First-principles data

Crystal & Case & Functional & Remark & Electron affinity [eV] \\
\hline
WSeTe & atomically thin sheet, parallel-stacked bilayer with Te in the hollow position & LDA & doubtful & 4.32 \\
WSe2 & atomically thin sheet, double layer, interlayer rotation 180°, Se–Se eclipsed across the interface & PBE & - & 3.50 \\
InGaSTe & sheet, two layers, turned 180°, S over a hollow & HSE06 & doubtful & 3.43 \\
PtS2 & atomically thin sheet & PBE+D3(BJ) & - & 4.52 \\
SnSe2 & atomically thin sheet, double layer, interlayer rotation 180°, Se–Se eclipsed across the interface & PBE+D3(BJ) & - & 5.30 \\
MoS2 & atomically thin sheet, 180°-twisted bilayer with S in the hollow position & rev-vdW-DF2 & - & 4.38 \\
GaSe & atomically thin sheet, 2L, θ = 180°, Se atop Ga & LDA & - & 4.07 \\
MoSSe & atomically thin sheet, 180°-twisted bilayer with S in the hollow position & HSEsol & doubtful & 3.53 \\
SnSb2Te4 & atomically thin sheet, double layer, interlayer rotation 180°, Te–Te eclipsed across the interface & PBE & - & 4.25 \\
MoTe2 & sheet & rev-vdW-DF2 & - & 3.96 \\
Ga2SeS & atomically thin sheet, 180°-twisted bilayer with S in the hollow position & r²SCAN+rVV10 & doubtful & 3.67 \\
SnSiCS & atomically thin sheet, 2L, θ = 180°, Sn atop S & PBE+D3(BJ) & doubtful & 3.52 \\